Simulation summary

| Formula | Space group | System | Theory | Remark | Result |
|---|---|---|---|---|---|
| IrPt₂S₆ | C2/m | - | r2SCAN+D3(BJ)-ATM | - | N(E) within ~0.4 eV of EF 0.431 states/eV per atom |
| Ti₅Ru₄Ga | P4/mmm | Al replacing Ga (Al_Ga), 1/4 substitution | r2SCAN+SOC | - | N(E) within ~0.4 eV of EF 0.533 states/eV per atom |
| MgSc4PdCu2 | R-3m | In substituting for Pd, 1 in 4 | r2SCAN | - | N(E) within ~0.4 eV of EF 0.772 states/eV per atom |
| MgRuFeP2 | I-4m2 | Co substituting for Ru, 1 in 5 | HISS | - | N(E) within ~0.4 eV of EF 0.300 states/eV per atom |
| PtPdSi | P4/nmm | neutral Pd-on-Si antisite (Pd_Si), cell size N_atoms = 24 | PBEsol | - | N(E) within ~0.4 eV of EF 0.364 states/eV per atom |
| CrB-type yttrium monosilicide | - | In replacing Si (In_Si), 1/16 substitution | OFR2 | - | N(E) within ~0.4 eV of EF 0.548 states/eV per atom |
| Nb₃Mo₃AgAl | R3 | Re replacing Mo (Re_Mo), x_Re = 16.7% | rSCAN | - | N(E) within ~0.4 eV of EF 0.916 states/eV per atom |
| Ta₂Ti₃NbMo₁₀ | Amm2 | - | HSE06 | - | N(E) within ~0.4 eV of EF 0.713 states/eV per atom; enthalpy of mixing ΔH_mix from the I4/mmm end members TaNb₂Mo₅ and TaTi₂Mo₅ -5.396 meV per atom |
| TaWGe₂Si₂ | P4/mmm | neutral Ge-site vacancy (V_Ge), cell size N_atoms = 24 | r2SCAN+SOC | - | N(E) within ~0.4 eV of EF 0.366 states/eV per atom |
| Nb₂VGe₆ | C222 | - | SG4 | - | N(E) within ~0.4 eV of EF 0.413 states/eV per atom |
| Au₆Ag₂Ge | Cmmm | neutral Ag-on-Au antisite (Ag_Au) (next to 2 Ag, 7 Au and 2 Ge), cell size N_atoms = 27 | r2SCAN | doubtful: the cells may differ in a second way, such as a distortion that only some of them made, so their differences needn't come from the stated change | N(E) within ~0.4 eV of EF 0.300 states/eV per atom |
| Ca₄MgIn₃ | R-3m | Si replacing In (Si_In) (14-fold site), 1/12 substitution | r2SCAN | - | N(E) within ~0.4 eV of EF 0.436 states/eV per atom |
| Sr₂Pd₃AsP₂ | Immm | neutral Pd-site vacancy (V_Pd) (site 2 of 4), cell size N_atoms = 32 | SG4 | - | N(E) within ~0.4 eV of EF 0.360 states/eV per atom |
| CrPt₆Sb | P4/mmm | neutral Sb-site vacancy (V_Sb), cell size N_atoms = 32 | TM | - | N(E) within ~0.4 eV of EF 0.978 states/eV per atom; spin polarization near the Fermi level 40.79 %; maximum site-projected spin moment 2.856 μ_B |
| Ta4VMoC4 | P-1 | Sc substituting for Ta (site 2 of 2), 1 in 12 | HSE06 | doubtful: the cells may differ in a second way, such as a distortion that only some of them made, so their differences needn't come from the stated change | N(E) within ~0.4 eV of EF 0.362 states/eV per atom |
| Ti₂ZrMoSeS₇ | Cm | - | HSE06 | - | N(E) within ~0.4 eV of EF 0.158 states/eV per atom; spin polarization near the Fermi level 84.99 %; maximum site-projected spin moment 1.464 μ_B |
| CaCuF₅ | P-1 | - | AM05 | not the ground state | N(E) within ~0.4 eV of EF 0.526 states/eV per atom; maximum site-projected spin moment 0.001 μ_B |
| Sc₁₀Sb₃As₃ | P-62m | neutral Sc-on-As antisite (Sc_As), cell size N_atoms = 32 | r2SCAN+D3(BJ)+SOC | - | N(E) within ~0.4 eV of EF 0.854 states/eV per atom |
| Zr₃TiTe₁₂ | Cm | - | HSE06+D3(BJ) | - | N(E) within ~0.4 eV of EF 0.215 states/eV per atom |
| CrRh₃ | P-6m2 | Cu replacing Rh (Cu_Rh) (next to 3 Cr and 9 Rh), 1/27 substitution | r2SCAN-L | - | N(E) within ~0.4 eV of EF 1.149 states/eV per atom |
| Ga₅AlSn | P4/mmm | neutral H interstitial defect (Hᵢ), cell size N_atoms = 28 | r2SCAN | - | N(E) within ~0.4 eV of EF 0.342 states/eV per atom |
| Ru2CoAgAl4 | R-3m | neutral Al vacancy (14-fold site), 32-atom cell | HSEsol | - | N(E) within ~0.4 eV of EF 0.173 states/eV per atom |
| Mo₂Ga₂C | P6₃/mmc | Pd replacing Mo (Pd_Mo), 1/16 substitution | r2SCAN | - | N(E) within ~0.4 eV of EF 0.357 states/eV per atom |
| Sr2Mo12PS15 | R3 | - | HSE06 | - | N(E) within ~0.4 eV of EF 0.351 states/eV per atom |
| ZrCuGeAs | P4/nmm | - | PBEsol | - | N(E) within ~0.4 eV of EF 0.201 states/eV per atom |
| WV2O6 | P42/mnm | As substituting for V, 1 in 8 | r2SCAN+D3(BJ)-ATM | - | N(E) within ~0.4 eV of EF 0.279 states/eV per atom; spin polarization near the Fermi level 98.93 %; total magnetic moment per cell 14 μ_B; maximum site-projected spin moment 1.687 μ_B |
| NbFe₄Pd | F-43m | - | HSE06 | - | N(E) within ~0.4 eV of EF 0.548 states/eV per atom; spin polarization near the Fermi level -33.44 %; maximum site-projected spin moment 2.930 μ_B |
| Si₂C (disilicon carbide) | I4₁/amd | N replacing C (N_C), 1/10 substitution | PBEsol | - | N(E) within ~0.4 eV of EF 0.277 states/eV per atom |
| 2H-AgNiO2 | P63/mmc | neutral Ni vacancy, 32-atom cell | r2SCAN | doubtful: the cells may differ in a second way, such as a distortion that only some of them made, so their differences needn't come from the stated change | N(E) within ~0.4 eV of EF 0.330 states/eV per atom; spin polarization near the Fermi level 63.84 %; maximum site-projected spin moment 1.145 μ_B |
| La₅Rh₂Au | Fmmm | - | SOGGA | - | N(E) within ~0.4 eV of EF 1.093 states/eV per atom |
| Sn₅BiSe₆ | C2/m | - | LDA | - | N(E) within ~0.4 eV of EF 0.298 states/eV per atom |
| BaCd₂ | Imma | Rb replacing Ba (Rb_Ba), 1/8 substitution | HSEsol | - | N(E) within ~0.4 eV of EF 0.616 states/eV per atom |